DFT results

[DFT-r2SCAN] rhombohedral Ag2AuF (R3m): colour parameter L* = 77, a* value = 19, colour coordinate b* = 21, colour coordinate C* (CIELAB) = 29
[DFT-r2SCAN] ZrPdZnAl (F-43m): colour parameter L* = 72, a* value = 7, colour coordinate b* = 0.00, colour coordinate C* (CIELAB) = 7